Simulation summary

compound & space group & functional & remark & highest zone-center phonon [cm⁻¹] \\
\hline
trigonal HfSn2O6 & P-31m & PBEsol & without LO-TO splitting & 705 \\
hexagonal CaRh3GaGe & P-6m2 & HSE06 & without LO-TO splitting & 290 \\